First-principles data

At the G0W0@ωB97X-D3(BJ)//ωB97X-D3(BJ) level, gaseous GeF4(thf) (name: tetrafluoro(tetrahydrofuran)germanium) (remark: not checked against measurements) shows a binding energy of occupied level 18 (counted from the highest, with levels of like energy grouped) of 20.9 eV, a binding energy of occupied level 19 (counted from the highest, with levels of like energy grouped) of 21.1 eV, a binding energy of occupied level 20 (counted from the highest, with levels of like energy grouped) of 25.0 eV, a binding energy of occupied level 21 (counted from the highest, with levels of like energy grouped) of 26.2 eV, a binding energy of occupied level 22 (counted from the highest, with levels of like energy grouped) of 33.4 eV and a binding energy of occupied level 23 (counted from the highest, with levels of like energy grouped) of 35.6 eV. At the G0W0@ωB97X-D3(BJ)//ωB97X-D3(BJ) level, gaseous BBr3(thf) (name: tribromo(tetrahydrofuran)boron) (remark: not checked against measurements) shows a binding energy of occupied level 18 (counted from the highest, with levels of like energy grouped) of 21.1 eV, a binding energy of occupied level 19 (counted from the highest, with levels of like energy grouped) of 21.5 eV, a binding energy of occupied level 20 (counted from the highest, with levels of like energy grouped) of 23.1 eV, a binding energy of occupied level 21 (counted from the highest, with levels of like energy grouped) of 23.2 eV, a binding energy of occupied level 22 (counted from the highest, with levels of like energy grouped) of 24.3 eV and a binding energy of occupied level 23 (counted from the highest, with levels of like energy grouped) of 25.2 eV. At the G0W0@ωB97X-D3(BJ)//ωB97X-D3(BJ) level, gaseous Si(NMe2)3(NEtMe) (name: tris(dimethylamino)(ethylmethylamino)silane) (remark: not checked against measurements) shows a binding energy of occupied level 18 (counted from the highest, with levels of like energy grouped) of 20.9 eV, a binding energy of occupied level 19 (counted from the highest, with levels of like energy grouped) of 21.6 eV, a binding energy of occupied level 20 (counted from the highest, with levels of like energy grouped) of 22.6 eV, a binding energy of occupied level 21 (counted from the highest, with levels of like energy grouped) of 23.7 eV, a binding energy of occupied level 22 (counted from the highest, with levels of like energy grouped) of 27.2 eV and a binding energy of occupied level 23 (counted from the highest, with levels of like energy grouped) of 27.9 eV.